Q: What does rev-vdW-DF2 give for an ordered monolayer of the phosphonic acid C11H25O3P (R-PO(OH)2 → RPO3H* + ½ H2, R = undecyl) on bare Cu(111) (4.55 molecules per nm², 1 per cell) (remark: this kind of calculation missed its lab check)?
A: The d<sub>SAM</sub> (top uncoated-surface atom to top adsorbate atom, excl. H) is 14.1 Å.